DFT results

Compound; Space group; System; Theory; Remark; Result
pre-reaction complex of the gas-phase protolysis Al(CH3)2Cl + (CH3)2NNH2 → Al(CH3N(CH3)NH)(CH3)2 + HCl; -; in the singlet electronic state; ωB97X-D3(BJ); -; "Al-Cl distance (bond that the reaction breaks) 2.18 Å; Al-Cl Mayer bond order (bond that the reaction breaks) 0.95; H-N distance (bond that the reaction breaks) 1.02 Å; H-N Mayer bond order (bond that the reaction breaks) 0.97; Al-N distance (bond that the reaction forms) 2.06 Å; Al-N Mayer bond order (bond that the reaction forms) 0.52"
the aqueous cleavage of the Si-N bond of Si(NH2)F2-N(SiH3)2 (a cluster model of silicon nitride) by HF2⁻; -; 3 further explicit waters, etchant at 1 mol/L, associative path; r2SCAN-D4/SMD//B3LYP-D4; "this method missed its lab check; the change with temperature is unreliable; probably overstates the barrier, as another protonated group would leave first; ωB97M-V's Si-N barriers are far below those from measured etch rates"; log10 of the Eyring rate per bond in s⁻¹ (80 °C, 1 mol/L of etchant) 2.7
gas-phase reaction NbF4(NiPr2) → NbF4 + NiPr2; -; -; PBE0-D3(BJ); not checked against measurements; "bond dissociation enthalpy at 298 K 292.3 kJ/mol; reaction entropy at 298 K and 1 bar 198 J/(mol K)"
β-Si3N4; P6_3/m, no. 176; osmium-on-silicon substitution (OsSi), N↑ − N↓ equivalent to 1 μB at q = +1 and 0 μB at q = 0; HSE06; such barriers missed their lab check, and real ones can be far lower; Marcus capture barrier (hole capture at charge 0) 0.26 eV
interstitial H near the interface of orthorhombic HfO2(100) on amorphous SiO2; -; 0.8 Å into the amorphous SiO2 from interface 2, bonded to 1 O at charge +1, bonded to 2 Hf at charge -1; r2SCAN; "one site in one model; shallow levels aren't counted; its depth differs with its charge"; "stable charge with the Fermi level at the VBM of orthorhombic HfO2 1 e; stable charge with the Fermi level at the CBM of orthorhombic HfO2 -1 e"
gaseous InCl2(OH2); -; name: aquadichloroindium; CCSD(T)//ωB97X-D3(BJ); not checked against measurements; "vertical ionization energy 8.60 eV; adiabatic ionization energy 7.24 eV; vertical electron affinity 2.32 eV; adiabatic electron affinity 3.22 eV; anion vertical detachment energy 4.07 eV"
α-cristobalite SiO2(101) with 4.9 single silanols per nm²; -; etch step (*O)SiF3 + HF(g) → *OH + SiF4(g) (HF breaking the last Si-O back bond), 1.63 nm² cell; rev-vdW-DF2//r2SCAN+rVV10; not checked against measurements; "adsorption energy before reaction (negative if bound) -0.57 eV; reaction energy (from the separated reactants to the separated products) -0.07 eV; reaction energy (from the separated reactants to the adsorbed products, before desorption) -0.32 eV; desorption energy of the gaseous product 0.25 eV"
amorphous In-Ga-Zn oxide (In:Ga:Zn = 2:1:2); -; O atom (neighbours Zn at 1.94 Å (which has 4 O), Ga at 1.96 Å (5 O), Zn at 2.03 Å (6 O), Zn at 2.07 Å (5 O)), defect-free, quenched sample 3; LAK ΔSCF on r2SCAN geometries; "not checked against measurements; a learned potential made the glass"; core-level O 1s binding-energy shift (relative to its element's mean in the defect-free film) -0.20 eV
Si–N scission by H3PO4(aq) at Si(OH)2-NH in cyclo-Si(OH)2NH(SiH2NH) (Si3N4 cluster model); -; extra explicit waters: 3, etchant: 1 M, mechanism: associative; ωB97M-V/C-PCM//B3LYP-D4; "this method missed its lab check; no saddle was found, so a constrained structure stands in for it"; Gibbs energy of the first transition state relative to the separated reactants (Si-O forms and 3 H transfers, 25 °C) 9.5 kJ/mol
H-covered Si(110); -; band of the Si-H stretch of SiH bonded to Ge and two Si (one mode per cell) at the reacting site before the step H* + H* → H2(g) (at two bonded surface atoms (Ge-H and Ge-H)), 1.3 nm² cell; r2SCAN+rVV10; "not checked against measurements; this method's intensities are noisy on Si and Ge, and weak ones by twofold or more"; infrared intensity (per cell, field normal to the surface) 10 km/mol
the gas-phase reaction MoCl5(OSiMe3) → MoCl5 + OSiMe3; -; -; ωB97M-V//PBE0-D3(BJ); "not checked against measurements; unsure, as CCSD(T) disagrees"; "bond dissociation enthalpy at 298 K 220.9 kJ/mol; Gibbs energy of reaction at 298 K and 1 bar 166 kJ/mol; Gibbs energy of reaction at 500 K and 1 bar 126 kJ/mol; Gibbs energy of reaction at 700 K and 1 bar 86 kJ/mol"
single O-for-Si substitution 2.3 Å deep in the Mo/Si-terminated (110) slab of tetragonal MoSi2; -; -; BEEF-vdW on rescaled rev-vdW-DF2 geometries; the same calculation in rev-vdW-DF2 missed its lab check on pure metals; "substitution energy (O taken from gaseous H2O minus H2, Si returned to solid Si) 3.58 eV; segregation energy (from the like site 4.5 Å deep, negative if this site is favored) -0.23 eV"
O-site N dopant in amorphous InGaZnO (In/Ga/Zn = 3/2/1); -; O site with bonds of 1.87 Å to Ga, 2.04 and 2.09 Å to Zn and 2.10 Å to In before substitution; DD-PBE0; "a learned potential made the glass; not checked against measurements, and a related check on crystals missed; one site in one model; includes a lasting rearrangement of the glass"; "transition level below conduction band (+1/-1) 1.49 eV; transition level above valence band (+1/-1) 1.90 eV"
isolated slab with 6 metal-atom layers built from bulk ferroelectric Pca21 Hf0.5Zr0.5O2 in the (010) orientation; -; P ∥ c, alternating Hf/Zr planes, 2 NH3(ads)/27 Å² on each face; r2SCAN+rVV10; not checked against measurements; "mean bond length of NH3 bound to 1 cation (at the surface) 2.35 Å; mean Bader charge of NH3 bound to 1 cation (at the surface) 0.03 e; mean bond length of O bound to 2 cations (at the surface) 2.05 Å; mean Bader charge of O bound to 2 cations (at the surface) -1.30 e; mean bond length of O bound to 4 cations (at the surface) 2.21 Å; mean Bader charge of O bound to 4 cations (at the surface) -1.35 e"
one Mo atom adsorbed on two Pt monolayers grown pseudomorphically on Ru(0001); -; -; PBEsol; "not checked against measurements; the adatom is metastable, as it's lower once it enters or rearranges the surface; functionals disagree on its spin; the added element's arrangement is assumed"; hopping diffusion barrier in the easiest direction 0.164 eV
GaAs; -; missing gallium atom complexed with interstitial hydrogen (v_{Ga}–H_{i}), charge -1, spin 1/2, about Cs symmetry, nucleus: As with 4 Ga at 2.45 to 2.49 Å, 4.16 Å from the atom with the most spin, mean of 2 alike; HSE06; probably depends on the cell's size; "quadrupole coupling eQVzz/h of ⁷⁵As 14.9 MHz; field-gradient asymmetry η 0.73; net spin on the atom (in its Voronoi cell) 0.041 electrons; net s spin on the atom (in its PAW sphere) 0.001 electrons; net p spin on the atom (in its PAW sphere) 0.024 electrons"
cubic Rh; Fm-3m, no. 225; surface step with line direction [010] on the (100) plane, no reconstruction, monolayer-high, from the (301) vicinal surface with 5.7 Å wide terraces; RPBE on rescaled PBEsol geometries; the same calculation in r2SCAN+rVV10 missed its lab check; "step formation energy per period 359 meV; step formation energy per length 93.2 meV/Å"
Si36F8O68 model of FSG (SiOF) containing 7 atom % F; -; reaction Si-F + HF → Si-F + HF of one molecule with one Si-F bond, at one 1.58 Å bond picked for a low transition state, with the attacked Si bonded to F at 1.58, O at 1.60, O at 1.61 and O at 1.61 Å, and the leaving F to Si at 1.58 Å, the 1st of 2 such; transition-state theory on r2SCAN+rVV10; "not checked against measurements; the glass is a bond-switching model; no tunnelling or back reaction"; "log10 of the prefactor in s⁻¹ (including the zero-point term, 25 °C) 13.4; log10 of the rate constant in s⁻¹ (once the molecule is beside the bond, 400 °C) 1.9; log10 of the rate per bond in s⁻¹ (in equilibrium with the gas at 1 bar, 400 °C) -1.6; log10 of the prefactor in s⁻¹ (including the zero-point term, 400 °C) 12.6; log10 of the rate constant in s⁻¹ (once the molecule is beside the bond, 900 °C) 6.2; log10 of the rate per bond in s⁻¹ (in equilibrium with the gas at 1 bar, 900 °C) 1.5"
nickel–ruthenium neutral-atom pair in isolation; -; lowest electronic state found, unrestricted calculation; scalar-relativistic r2SCAN; -; "expectation value of S² (0.3 Å apart) 2.01; expectation value of S² (0.35 Å apart) 2.01; expectation value of S² (0.4 Å apart) 2.01; expectation value of S² (0.45 Å apart) 2.01; expectation value of S² (0.5 Å apart) 2.01; expectation value of S² (0.6 Å apart) 2.03"
gas-phase reaction Nb(NtBu)Et3 → Nb(NtBu)Et2 + Et; -; -; a collision-limit estimate on ωB97M(2)//PBE0-D3(BJ); not checked against measurements; "log10 of an upper bound on the high-pressure rate constant in s⁻¹ (200 °C) -10.8; log10 of an upper bound on the high-pressure rate constant in s⁻¹ (300 °C) -5.5; log10 of an upper bound on the high-pressure rate constant in s⁻¹ (400 °C) -1.7"
hydroxylated m-ZrO2(-111) at a bridging OH coverage of 4.5 nm⁻²; -; "Cl atom (in Cl3Hf; bonded to Hf, and to Zr of the surface; accepting an H bond from O) of the adsorbed product of the step O-H* + HfCl4 → O-HfCl3* + HCl, adsorbed at an areal density of 0.75/nm²"; r2SCAN on r2SCAN+rVV10 geometries; the product may have lower forms; "Bader charge of Cl (ground state) -0.68 e; Bader charge of Cl (with the core hole, counting its charge) 0.04 e; adsorbate's gain of Bader electrons with the core hole (which overstates the charge transfer) 0.24"
clean (110) surface of NiAl; -; Si atom (bonded to 2 Cl, and to 2 Ni of the surface) of intact adsorbed SiH2Cl2, adsorbed at an areal density of 1.08/nm²; r2SCAN on r2SCAN+rVV10 geometries; partly dissociated, with a bond stretched by over 18%; "Bader charge of Si (ground state) 1.95 e; Bader charge of Si (with the core hole, counting its charge) 0.89 e; adsorbate's gain of Bader electrons with the core hole (which overstates the charge transfer) 1.60"
clean Si0.5Ge0.5(001)-2×1; -; band of the antisymmetric Si-Cl stretch of Cl bonded to Si (one mode per cell) at the reacting site after the step SiH2Cl2(g) → SiHCl2* + H* (at the two atoms of one dimer (bare Si and bare Si)), cell area 2.5 nm²; rev-vdW-DF2; "not checked against measurements; the product may have lower forms"; infrared intensity (per cell, field normal to the surface) 3.9 km/mol
clean (110) surface of RuAl; -; F atom (bonded to B, and to Al of the surface) of intact adsorbed BF3, adsorbed at an areal density of 1.00/nm²; r2SCAN on r2SCAN+rVV10 geometries; -; "Bader charge of F (ground state) -0.91 e; Bader charge of F (with the core hole, counting its charge) -0.12 e; adsorbate's gain of Bader electrons with the core hole (which overstates the charge transfer) 0.52"